{"compound": "MgPtAl2O6", "space_group": "R3", "method": "r²SCAN", "shear modulus [GPa]": 120, "Young's modulus [GPa]": 305}
{"compound": "Ti4Sb2Se3S8", "space_group": "P-1", "method": "r2SCAN+rVV10", "net moment [μB/atom]": 0.00}
{"compound": "Sr7PtSn8O24", "space_group": "P4mm", "system": "compare: mixture", "method": "LDA", "volume in LDA [Å³ per atom]": 13.00, "formation energy in LDA [eV per atom]": -2.381}
{"compound": "Ti4Nb2CdB10O2", "space_group": "P-6m2", "method": "r²SCAN", "volume [Å³/atom]": 9.9}
{"compound": "Nb4RuRh3Ge4", "space_group": "P-43m", "method": "r²SCAN", "volume [Å³/atom]": 17.5}
{"compound": "InSiAsO6", "space_group": "P-31c", "method": "r²SCAN", "energy of formation [eV/atom]": -2.05}
{"compound": "YMg3BeB27", "space_group": "Cm", "method": "G0W0 from r2SCAN", "calculated band gap by G0W0 [eV]": 1.63}
{"compound": "AuPO3", "space_group": "P21/c", "method": "HSE", "calculated least direct gap [eV]": 4.00, "calculated band gap with spin-orbit coupling [eV]": 3.83}
{"compound": "GdAg7V8F48", "space_group": "C2/m", "method": "r²SCAN", "remark": "the magnetic order is undecided", "net moment [μB/atom]": 0.14}
{"compound": "pyrochlore LHO", "space_group": "Fd-3m", "method": "GGA-PBEsol", "energy of formation [eV/atom]": -3.60}
{"compound": "GeSiO4", "space_group": "P3_121", "method": "r2SCAN+rVV10", "density [g/cm³]": 3.59, "energy above competing phases [meV/atom]": 62, "cohesive energy [eV/atom]": 5.80}
{"compound": "Au2AlO2", "space_group": "P-3m1", "system": "(01-12) surface", "method": "r²SCAN", "surface energy [J/m2]": 1.15}